Within Meep, on r²SCAN+rVV10, Ba6Rh2Ag in C2/m (gap: HSE06) is found to have a mask's difference in best focus between two pitches of 10.7 nm and a contrast of the mask's dense lines of 96.5 %.
Y2Zn17 in R-3m (gap: HSE06) was studied in Meep, on r²SCAN, where its mask's difference in best focus between two pitches equals 18.1 nm and its contrast of the mask's dense lines equals 93.4 %.
Within Meep, on r²SCAN, Ca3Be2Ge4 in C2/m (gap: HSE06) is found to have a mask's difference in best focus between two pitches of 9.4 nm and a contrast of the mask's dense lines of 93.4 %.
cubic double perovskite Ba2GdRuO6 (gap: HSE06) was studied in an index that was given by hand (remark: with an index that was given by hand), where its mask's difference in best focus between two pitches equals 15.8 nm, its thickness for an optical density of 3 at 193 nm equals 155 nm, its contrast of the mask's dense lines equals 100 % and its film's refractive index n at 193 nm equals 2.00.
ScFeCo2 in Fm-3m (gap: HSE06) was studied in Meep, on r²SCAN, where its mask's difference in best focus between two pitches equals 15.6 nm and its contrast of the mask's dense lines equals 92.6 %.
Within an index that was given by hand, WMoB in Fmmm (gap: HSE06) (remark: with an index that was given by hand) is found to have a mask's difference in best focus between two pitches of 13.2 nm, a thickness for an optical density of 3 at 193 nm of 42 nm, a contrast of the mask's dense lines of 91.3 %, a film's refractive index n at 193 nm of 1.05 and a film's extinction coefficient k at 193 nm of 2.64.
Nd11Rh4Cd9 in Cmmm (gap: HSE06) was studied in an index that was given by hand (remark: with an index that was given by hand), where its mask's difference in best focus between two pitches equals 14.8 nm, its thickness for an optical density of 3 at 193 nm equals 61 nm, its contrast of the mask's dense lines equals 93.0 %, its film's refractive index n at 193 nm equals 0.89 and its film's extinction coefficient k at 193 nm equals 1.88.
Within Meep, on PBEsol, ScRu2B3 in Cmcm (gap: HSE06) is found to have a mask's difference in best focus between two pitches of 5.9 nm and a contrast of the mask's dense lines of 96.2 %.